First-principles data

monoclinic HfO2 (space group P21/c), interstitial Ag (Ag_i), charge 0, spin 1/2, about C1 symmetry, nucleus: Hf with 7 O at 2.09 to 2.32 Å and 1 Ag at 2.57 Å, 2.57 Å from the atom with the most spin by hybrid DFT (HSE06) (remark: hardly checked against measurements for such a metal; this charge is never the stable one; the orbital term is left out, and may be large; the isotropic part lacks core polarization) → isotropic ¹⁷⁷Hf hyperfine coupling a 12.0 MHz, axial ¹⁷⁷Hf hyperfine coupling b (A∥ = a + 2b) 6.99 MHz